Calculated properties

[DD-RSH-CAM] MgZn3Se4 (P-43m), Si on Se's site, an ordered alloy: transition level above valence band (+4/+2) = 0.96 eV, transition level below conduction band (+4/+2) = 2.41 eV, transition level above valence band (0/-1) = 1.86 eV, transition level below conduction band (0/-1) = 1.51 eV, transition level above valence band (-1/-2) = 2.95 eV, transition level below conduction band (-1/-2) = 0.42 eV